DFT results

compound; case; functional; remark; energy of the 0/-1 charge transition level above the valence-band maximum of silicon [eV]
Si-O• defect near the SiO₂/Si(001) interface in interface model 2; 3.8 Å into the amorphous SiO2 from interface 2; HISS; "one site in one model; one charge is only metastable; its depth differs with its charge; the same calculation in HSE06 missed its lab check"; -0.08